With r2SCAN, we obtain for FeLaRa<sub>2</sub>O<sub>6</sub> (Fm-3m, no. 225) (remark: not the ground state) an effective mass of electrons of 1.10 m0.

Calculations on TiMoRu3Co3 (P-4m2) with r²SCAN-L yield a volume per atom of 12.8 Å^3/atom.